DFT results

a-Ga-Zn-O (cation ratio Ga:Zn = 5:1), Ga atom (bonded to 4 O at 1.75 to 1.91 Å), melt-quench model no. 5, without defects by r2SCAN with semicore states (remark: such values missed their lab check; a learned potential made the glass) → quadrupole interaction constant C_Q of the ⁷¹Ga nucleus -26.2 MHz
a-In-Ga-O (cation ratio In:Ga = 1:5), Ga atom (bonded to 5 O at 1.86 to 2.02 Å) (the 3rd highest in coupling of 3 such), melt-quench model no. 7, without defects by LAK on r2SCAN geometries (remark: such values missed their lab check; a learned potential made the glass) → quadrupole interaction constant C_Q of the ⁷¹Ga nucleus -15.8 MHz